{"formula": "the gas-phase dissociative ionization e⁻ + Ge(NMe2)2 → Ge(NMe2) + NMe2⁺ + 2 e⁻", "xc": "r2SCAN-D4//ωB97X-D3(BJ)", "remark": "not checked against measurements; a ground state's spin is unsure; the ion is taken intact, though it has a lower isomer", "thermodynamic threshold (T = 0 K) [eV]": 11.30}
{"formula": "gas-phase dissociative electron attachment e⁻ + SnMe2 → SnMe⁻ + CH3", "xc": "r2SCAN-D4//ωB97X-D3(BJ)", "remark": "not checked against measurements", "thermodynamic threshold (T = 0 K) [eV]": 1.12}
{"formula": "gaseous Hf(OMe)3", "case": "name: trimethoxohafnium", "xc": "ωB97M-V without VV10//ωB97X-D3(BJ)", "remark": "not checked against measurements", "isotropic static electronic polarizability [Å3]": 16.1}
{"formula": "amorphous 2:1:2 indium-gallium-zinc oxide", "case": "O atom (neighbours Zn at 2.02 Å (which has 4 O), Zn at 2.03 Å (4 O), In at 2.19 Å (6 O), In at 2.19 Å (6 O)), pristine, quenched model 2, 1 eV broadening, energies calibrated against the measured ZnO peak", "xc": "LAK with a full core hole on r2SCAN geometries", "remark": "such values missed their lab check; a learned potential made the glass", "onset energy of the oxygen K-edge NEXAFS spectrum at the 0.25 Mb level [eV]": 531.82, "intensity-weighted mean energy of the O K-edge absorption (528–548 eV) [eV]": 538.20, "E_peak (O K-edge XAS, peak 1 of 3) [eV]": 533.9, "E_peak (O K-edge XAS, 2nd of 3 peaks) [eV]": 537.8, "oxygen K-edge NEXAFS peak position (3rd peak out of 3) [eV]": 541.1}
{"formula": "an isolated pair of neutral Cr and Ta atoms", "case": "lowest electronic state found, relative to the separate atoms", "xc": "scalar-relativistic ωB97M-V", "remark": "not checked against measurements", "interaction energy ΔE_int at 0.7 Å [eV]": 650.6, "interaction energy ΔE_int at 0.8 Å [eV]": 363.4, "interaction energy ΔE_int at 0.9 Å [eV]": 207.1}
{"formula": "wurtzite AlN with B on 16.7% of the cation sites, with the dopants filling adjacent basal planes in turn", "case": "stress-free, Al40B8N48 cell", "xc": "DFT-r2SCAN", "remark": "the same calculation in HSE06 missed its lab check", "theoretical band gap (counting any defect levels) [eV]": 3.9}
{"formula": "amorphous SiO2 with 4.1 OH/nm²", "case": "reaction [C6H4N3]* + MoO2Cl2 → Cl* + [C6H4N3]MoO2Cl at a full inhibitor layer of benzotriazole (bound by benzotriazole + OH* → C6H4N3* + H2O; 2.1 per nm²), 1.45 nm² surface unit cell, gas-phase pressure of 10 Pa", "xc": "transition-state theory on rev-vdW-DF2//r2SCAN+rVV10", "remark": "not checked against measurements; an unconfirmed saddle; one patch of a glass that a learned potential made; the slab has a lower form; with estimated vibrations", "log10 of the first-order rate constant for reaction of the adsorbed species, in s⁻¹, at 400 °C": 2.3}
{"formula": "cadmium telluride", "sg": "F-43m", "case": "undissociated 60° dislocation, Burgers vector 1/2⟨110⟩, line along ⟨110⟩, glide plane (111), core structure: glide set, with a 5/7 ring and a single period, dipole array with cores 22 Å apart", "xc": "DFT-r2SCAN", "remark": "not checked against measurements; depends a little on where the elastic correction puts the line", "mean core energy of the Cd and Te cores for a core radius of one Burgers vector [eV/Å]": 0.277}
{"formula": "N dangling bond (backed by two Si) with S in place of the N near the interface of Si4O5N2 on Si(001)", "case": "depth in a-Si4O5N2 = 4.5 Å, relative to interface 2", "xc": "DFT-r2SCAN", "remark": "one site in one model; shallow levels aren't counted", "defect charge stable across the Si bandgap [e]": 0.00}
{"formula": "CH2CHCCH on Mo(321)", "xc": "optB88-vdW//rev-vdW-DF2", "remark": "the same calculation in rev-vdW-DF2 missed its lab check", "adsorption energy ΔE_ads (exothermic negative) [eV]": -4.76, "formation energy relative to CH4(g) and H2(g) [eV]": 2.04}
{"formula": "otherwise adsorbate-free Si(001)-2×1 at +1.5% in-plane strain", "case": "reaction SiH2* → SiH* + H* (decomposition of an adsorbed fragment; the group's H moves to a surface Si atom that is bonded to its site) bridging neighbouring atoms of two dimers in one row (Si and Si), slab model with a 2.44 nm² lateral cell", "xc": "r2SCAN+rVV10", "remark": "a bare dimer is flat rather than buckled in some state; on this stretched face a flat dimer may be lower", "d(H–Si) at the TS (bond formed) [angstrom]": 1.71, "R(Si-H) in the transition-state geometry, bond broken [angstrom]": 1.82, "lower bound on the TS imaginary frequency [cm-1]": 668}
{"formula": "aqueous half-reaction [CeF2(H2O)6]²⁺ + e⁻ ⇌ [CeF2(H2O)6]⁺", "xc": "PBE0-D3(BJ)/SMD//B3LYP-D4 with no outer waters and a literature proton hydration energy", "remark": "the same calculation in ωB97M-V/SMD missed its lab check; the method's mean absolute error on like measurements is 0.38 V", "standard redox potential (vs. SHE) [V]": 1.50}
{"formula": "the gas-phase dissociative electron attachment e⁻ + SiMe2(NHtBu) → SiMe2 + NHtBu⁻", "xc": "B2GP-PLYP-D3(BJ)//ωB97X-D3(BJ)", "remark": "not checked against measurements", "thermodynamic threshold (T = 0 K) [eV]": 2.51}
{"formula": "H2O* dissociation to OH* + H* on O/Rh(111) with 7.9 O atoms/nm²", "case": "slab area 1.01 × 10⁻¹⁴ cm² per cell", "xc": "harmonic transition-state theory on rev-vdW-DF2", "remark": "this method missed its lab check on clean surfaces' barriers; the layer rearranges into a higher form than its reference, and a lower one may exist; the barrier may be too high, as the path starts above the reactants' lowest state; the search may have missed a lower arrangement of the layer", "base-10 logarithm of the forward reaction rate constant in s⁻¹ at 200 °C": -6.8, "base-10 logarithm of the forward reaction rate constant in s⁻¹ at 300 °C": -3.3, "base-10 logarithm of the forward reaction rate constant in s⁻¹ at 400 °C": -0.9, "log10 of the backward rate constant in site⁻¹ s⁻¹ at 300 °C and unit coverages": 5.2}
{"formula": "amorphous HfAl2O5", "case": "one H2O molecule, at one cell's lowest site, centred 1.98 Å from the nearest atom of the undisturbed glass, closest contact H to O 1.50 Å, at rest", "xc": "r2SCAN+rVV10", "remark": "a learned potential made the glass; for the intact gas, which may also react with the glass", "7th highest harmonic eigenfrequency of the guest with the glass immobilised [cm-1]": 480, "8th highest harmonic eigenfrequency of the guest with the glass immobilised [cm-1]": 370, "9th highest harmonic eigenfrequency of the guest with the glass immobilised [cm-1]": 180}
{"formula": "adsorbate-free Ru (0001) facet", "case": "C atom (bonded to 3 H and C; one of 2 alike) of intact adsorbed AlMe2(OiPr), adsorbate coverage of 0.99 per nm²", "xc": "r2SCAN+rVV10", "remark": "at best metastable, as a reacted form is lower", "bonded C–H distance [angstrom]": 1.09, "bond distance R(C–C) [angstrom]": 1.51, "height above the topmost non-hydrogen atom of the adsorbate-free surface [angstrom]": 3.6}
{"formula": "gas-phase negative-ion formation process PdS + e⁻ → S⁻ + Pd", "xc": "PBE0-D3(BJ)//ωB97X-D3(BJ)", "remark": "not checked against measurements", "thermodynamic threshold (T = 0 K) [eV]": 0.68}
{"formula": "the gas-phase dissociative electron attachment e⁻ + GeF2 → GeF + F⁻", "xc": "CCSD(T)//ωB97X-D3(BJ)", "remark": "not checked against measurements", "thermodynamic threshold (T = 0 K) [eV]": 2.32}
{"formula": "initially bare amorphous HfO2, after replacing 0.8 O per nm² by 2 Br each", "case": "reaction O(surface) + 2 HBr(g) → 2 Br(surface) + H2O(g), 1.20 nm² cell", "xc": "HSE06//r2SCAN+rVV10", "remark": "not checked against measurements; one patch of a glass that a learned potential made", "avg. reaction energy, zero to current coverage [eV]": -2.54}
{"formula": "isolated neutral Na–Tl atom pair", "case": "lowest electronic state found, relative to the separated-atom limit", "xc": "scalar-relativistic PBE0", "remark": "not checked against measurements; lacks spin-orbit coupling, which matters here", "interaction energy ΔE_int at 1.5 Å [eV]": 15.41, "interaction energy ΔE_int at 1.6 Å [eV]": 10.71, "interaction energy ΔE_int at 1.8 Å [eV]": 5.342, "interaction energy ΔE_int at 2 Å [eV]": 2.532, "interaction energy ΔE_int at 2.2 Å [eV]": 1.038, "interaction energy ΔE_int at 2.4 Å [eV]": 0.238}
{"formula": "rock salt ZnO with uncompensated vacancies on 4.17% of the O sites", "case": "stress-free, Zn48O46 cell", "xc": "DFT-PBEsol", "remark": "the same calculation in r2SCAN+rVV10 missed its lab check", "ΔE vs. wurtzite (B4) [meV per formula unit]": 242.1}
{"formula": "gallium nitride", "case": "P substituting for N paired with interstitial F, charge 0, spin 1/2, about Cs symmetry, nucleus: Ga with 3 N at 1.94 Å and 1 P at 2.25 Å, 2.25 Å from the atom with the most spin, mean of 2 alike", "xc": "DFT-HSE06", "remark": "this charge is never the stable one; the isotropic part lacks core polarization", "principal value of A(⁶⁹Ga) closest to zero [MHz]": -6.50, "gallium-69 hyperfine parameter along the principal axis of second-strongest coupling [MHz]": -14.4, "⁶⁹Ga A-tensor eigenvalue of largest magnitude [MHz]": -15.2}
{"formula": "a-InGaZnO4 at a low density of 4.75 g/cm³", "case": "In atom (neighbours O at 2.05, 2.06, 2.07 and 2.11 Å; nearest metal Ga at 2.89 Å; 2.97 Å from the defect) at an O vacancy (charge +2; the missing O was bonded to 2 In and 2 Zn; nearest metals Zn at 1.9 Å, Zn at 2.3 Å, In at 2.3 Å, In at 3.0 Å and Zn at 3.3 Å)", "xc": "LAK on r2SCAN geometries", "remark": "such values missed their lab check, which had only other elements; a learned potential made the glass; the structure isn't a minimum in HSE06; includes a lasting rearrangement of the glass", "nuclear quadrupole interaction constant C_Q(¹¹⁵In) [MHz]": 317, "electric-field-gradient (EFG) asymmetry η": 0.84}
{"formula": "the gas-phase reaction YCp3(OH2) → YCp3 + H2O", "xc": "a collision-limit estimate on ωB97M(2)//PBE0-D3(BJ)", "remark": "not checked against measurements", "log10 of an upper bound on the high-pressure rate constant in s⁻¹ at 200 °C": 10.6, "log10 of an upper bound on the high-pressure rate constant in s⁻¹ at 300 °C": 11.5, "log10 of an upper bound on the high-pressure rate constant in s⁻¹ at 400 °C": 12.1}